[B3LYP-D4/C-PCM] first transition state in the aqueous cleavage of the Si-N bond of Si(NHSiH3)2F-NHSiH3 (a cluster model of silicon nitride) by water (helped by acetic acid), 3 further explicit waters, etchant at 1 mol/L, associative path; at this point: Si-O forms: Si-N distance (bond to the leaving group) = 1.732 Å, magnitude of the imaginary frequency = 37 cm-1, Si-O distance (forming bond) = 2.690 Å, angle between the forming bond and the bond to the leaving group = 81 degrees
[ωB97X-D3(BJ)] product complex of the gas-phase ligand exchange Al(N(CH3)2)3 + Si2H6 → AlH(N(CH3)2)2 + CH3N(CH3)SiH2SiH3, singlet: Si-N distance (bond that the reaction forms) = 1.80 Å, Si-N Mayer bond order (bond that the reaction forms) = 0.89
[ωB97X-D3(BJ)] product complex of the gas-phase ligand exchange Nb(N(CH3)2)5 + Si2H6 → NbH(N(CH3)2)4 + CH3N(CH3)SiH2SiH3, singlet: Si-N distance (bond that the reaction forms) = 1.79 Å, Si-N Mayer bond order (bond that the reaction forms) = 0.91
[B3LYP-D4/C-PCM] the first intermediate in the aqueous cleavage of the Si-N bond of Si(OH)F2-NHSiH3 (a cluster model of silicon nitride) by H3PO4 with H3O⁺, 3 further explicit waters, etchant at 1 mol/L, its parts already together, associative path; at this point: adduct: Si-N distance (bond to the leaving group) = 1.731 Å
[B3LYP-D4/C-PCM] fourth transition state in the aqueous cleavage of the Si-N bond of Si(NH2)F2-N(SiH3)2 (a cluster model of silicon nitride) by HO2⁻ (keeping its O-O bond), 3 further explicit waters, etchant at 1 mol/L, associative path; at this point: 2 H transfers: Si-N distance (bond to the leaving group) = 1.812 Å, magnitude of the imaginary frequency = 827 cm-1
[ωB97X-D3(BJ)] the gas-phase ligand exchange Si(CH3)4 + SiH3N(CH3)2 → Si(CH3)3(N(CH3)2) + SiH3CH3: Si-N distance (new bond in the first product) = 1.74 Å, Si-N Mayer bond order (new bond in the first product) = 1.07, Hirshfeld charge on the Si in the first product = 0.41 e, Si-C distance (new bond in the second product) = 1.87 Å, Si-C Mayer bond order (new bond in the second product) = 1.10, Hirshfeld charge on the Si in the second product = 0.31 e
[ωB97X-D3(BJ)] intermediate of the gas-phase reaction Hf(N(CH3)2)3Cp + Si(NH2)4 → Hf(N(CH3)2)2(NH2)Cp + Si(NH2)3(N(CH3)2), singlet, with both the old and the new bonds; second reactant: a molecular model of an amino group; surface modeled: silicon nitride: Si-N distance (bond that the reaction forms) = 1.98 Å, Si-N Mayer bond order (bond that the reaction forms) = 0.72
[B3LYP-D4/C-PCM] the second intermediate in the aqueous cleavage of the Si-N bond of Si(NHSiH3)(OH)2-NHSiH3 (a cluster model of silicon nitride) by HF2⁻, 3 further explicit waters, etchant at 1 mol/L, associative path; at this point: adduct: Si-N distance (bond to the leaving group) = 1.740 Å, Si-F distance (new bond) = 1.710 Å, angle between the new bond and the bond to the leaving group = 91 degrees
[B3LYP-D4/C-PCM] first transition state in the aqueous cleavage of the Si-N bond of SiCl(OH)2-NHSiH3 (a cluster model of nitride with leftover Cl) by HO2⁻ (keeping its O-O bond), 3 further explicit waters, etchant at 1 mol/L, associative path; at this point: Si-O forms: Si-N distance (bond to the leaving group) = 1.710 Å, magnitude of the imaginary frequency = 58 cm-1, Si-O distance (forming bond) = 2.614 Å, angle between the forming bond and the bond to the leaving group = 79 degrees
[B3LYP-D4/C-PCM] intermediate no. 3 in the aqueous H3PO4 reaction that cleaves the Si-N bond of Si(NH2)(OH)2-NH2, a silicon-nitride cluster model, 3 further explicit waters, etchant at 1 mol/L, associative path; at this point: adduct: Si-N distance (bond to the leaving group) = 1.934 Å
[B3LYP-D4/C-PCM] second intermediate species in Si–N bond rupture through attack of H2PO4⁻ on Si(NH2)2(OH)-N(SiH3)2 (a molecular model of silicon nitride) in aqueous medium, 3 further explicit waters, etchant at 1 mol/L, associative path; at this point: adduct: Si-N distance (bond to the leaving group) = 1.762 Å
[B3LYP-D4/C-PCM] the third transition state in the aqueous cleavage of the Si-N bond of Si(NH2)(OH)2-NHSiH3 (a cluster model of silicon nitride) by OH⁻ with N(CH3)4⁺, 3 further explicit waters, etchant at 1 mol/L, its parts already together, associative path; at this point: Si-N breaks and 2 H transfers: Si-N distance (bond to the leaving group) = 1.968 Å, magnitude of the imaginary frequency = 1034 cm-1
[B3LYP-D4/C-PCM] fourth intermediate in the aqueous cleavage of the Si-N bond of Si(NH2)2F-N(SiH3)2 (a cluster model of silicon nitride) by H3PO4 with H3O⁺, 3 further explicit waters, etchant at 1 mol/L, its parts already together, associative path; at this point: adduct: Si-N distance (bond to the leaving group) = 1.816 Å